Calculated properties

diamond cubic silicon [Fd-3m], interstitial Mn, charge 0, spin 3/2, about C3v symmetry, nucleus: Si with 4 Si at 2.35 to 2.36 Å, 4.5 Å from the atom with the most spin, mean of 6 alike | PBEsol on HSE06 geometries (remark: the isotropic part lacks core polarization) | ²⁹Si a_iso 1.94 MHz | anisotropic ²⁹Si hyperfine constant b (A∥ = a + 2b) -0.28 MHz